Computed values

* reaction 2 Co(iPr-amd)2(g) + 1/2 Si2Cl6(g) → Co2Si(s) + 7/2 CH3CH(CH3)NC(CH3)NC(CH3)CH3(g) + CH3CHCH2(g) + 1/2 CH3CN(g) + 3 HCl(g) + 1/2 NH3(g), iPr-amd: N,N'-diisopropylacetamidinate: ωB97M(2) with measured sublimation enthalpies and rev-vdW-DF2's formation energy of the solid (remark: the same calculation in ωB97M-V missed its lab check) ΔH_298K for the reaction 3.59 eV
* the reaction CH2N(CH2)CH2CH2N* → CH2N(CH)CH2CH2N* + H* on Co/Si-terminated CoSi2(110): rev-vdW-DF2 (remark: this method missed its lab check) activation energy from the adsorbed reactant 0.68 eV
* CaNiIn4 (Cmcm), (100) top surface, current in that plane and perpendicular to [001], single crystal with fully diffuse surfaces: r2SCAN + a Boltzmann size-effect model (remark: not checked against measurements; its bulk resistivity comes from a calculation that missed its lab check) film resistivity ρ at t = 5 nm, T = 295 K 41.6 uOhm cm, film resistivity ρ at t = 10 nm, T = 295 K 31.9 uOhm cm, film resistivity ρ at t = 20 nm, T = 295 K 26.5 uOhm cm
* gaseous MoCpF2, name: (cyclopentadienyl)difluoromolybdenum: G0W0@ωB97X-D3(BJ)//ωB97X-D3(BJ) (remark: not checked against measurements; a ground state's spin is unsure) BE of occupied level 7 (levels counted from the highest, degeneracies grouped) 10.8 eV, BE of occupied level 8 (levels counted from the highest, degeneracies grouped) 12.3 eV, BE of occupied level 9 (levels counted from the highest, degeneracies grouped) 12.9 eV, BE of occupied level 10 (levels counted from the highest, degeneracies grouped) 13.2 eV, BE of occupied level 11 (levels counted from the highest, degeneracies grouped) 13.5 eV, BE of occupied level 12 (levels counted from the highest, degeneracies grouped) 14.0 eV
* unmodified (001) face of monoclinic-phase WO₃, etch step Cl2(g) → Cl (on 1 O) + Cl (on 1 W) (Cl2 breaking its Cl-Cl bond), 1.08 nm² surface cell: RPBE//r2SCAN+rVV10 (remark: not checked against measurements) E(TS) − E(adsorbed state) 1.70 eV, ΔETS (relative to the separated reactants) 1.95 eV, reverse activation energy 0.27 eV, maximum energy climb along the reaction path, from any state to a later one 1.95 eV
* the reaction HCHO* → CH2* + O* on Si/Ti-terminated Ti5Si3(0001): harmonic transition-state theory on optB88-vdW//rev-vdW-DF2 (remark: the same calculation in rev-vdW-DF2 missed its lab check on barriers; the program warned about an electronic state) log10 of the forward rate coefficient in s⁻¹ at 200 °C 7.5, log10 of the forward rate coefficient in s⁻¹ at 300 °C 8.5, log10 of the forward rate coefficient in s⁻¹ at 400 °C 9.2, log10 of the reactive sticking coefficient at 300 °C 0.0
* clean (100) surface of TiN, surface Ti atom (bonded to H and 5 N; 0.1 Å below the adsorbate-free surface's top heavy atom) beside reacted SiH3Cl (split into SiH3 (on N and Ti) and Cl (on Ti)), surface concentration Γ = 0.86 nm⁻²: r2SCAN ΔSCF on r2SCAN+rVV10 geometries (remark: its lab check passed, but had no case like this; its calibration, in a metal, may not carry over; other products may be lower) EB(Ti 2p3/2) (EF = 0, calibrated to one experimental line) 454.68 eV
* the gas-phase oxidative addition RhCl(PF3) + HBr → RhHBrCl(PF3): PBE0-D3(BJ)//ωB97X-D3(BJ) (remark: the same calculation in ωB97M-V missed its lab check on transition metals' reaction enthalpies) enthalpy change of the reaction at 298 K -142.0 kJ/mol